Computed values

Within DFT (LDA), 4H-Ge [P63/mmc] (+3% biaxial strain in the (10-10) plane) is found to have an energy difference ΔE with respect to the unstrained lattice of 19.20 meV atom⁻¹ and an average in-plane stress (tensile positive) of 4.465 GPa.

Within DFT (LDA), GaSBr [Pmmn] (-3.6% uniaxial strain along [010], other dimensions held) is found to have an energy difference ΔE with respect to the unstrained lattice of 8.666 meV atom⁻¹ and a uniaxial stress σ (positive in tension) of -3.738 GPa.

K2NiF4-type distrontium titanate (+1% biaxial strain in the (110) plane) was studied in DFT-PBE, where its energy difference ΔE with respect to the unstrained lattice equals 1.959 meV atom⁻¹ and its average in-plane stress (tensile positive) equals 2.425 GPa.

trigonal ZnCdSeTe [P3m1] (-1% biaxial strain in the (11-20) plane) was studied in DFT-PBEsol, where its energy difference ΔE with respect to the unstrained lattice equals 1.596 meV atom⁻¹ and its average in-plane stress (tensile positive) equals -0.815 GPa.

Within PET-OMat-S (machine-learned potential), β-trigermanium tetranitride [P6$_{3}$/m] (+2% biaxial strain in the (0001) plane, other dimensions held) is found to have an energy difference ΔE with respect to the unstrained lattice of 12.82 meV atom⁻¹ and an average in-plane stress (tensile positive) of 7.749 GPa.

tetragonal Nb$_{3}$MoCo$_{12}$ [P4/mmm] (+2% biaxial strain in the (001) plane) was studied in SevenNet-0 (machine-learned potential), where its energy difference ΔE with respect to the unstrained lattice equals 4.923 meV atom⁻¹ and its average in-plane stress (tensile positive) equals 3.063 GPa.

Si5GeSb8 [Pm] (+3% uniaxial strain along [100], other dimensions held) was studied in DFT-PBEsol, where its energy difference ΔE with respect to the unstrained lattice equals 4.196 meV atom⁻¹ and its uniaxial stress σ (positive in tension) equals 1.397 GPa.

A free-standing 2D crystal of GeBiSbTe4 (+1.2% equibiaxial in-plane strain) was studied in DFT-PBE, where its energy difference ΔE with respect to the unstrained lattice equals 1.854 meV atom⁻¹ and its average in-plane stress (tensile positive) equals 1.177 N/m.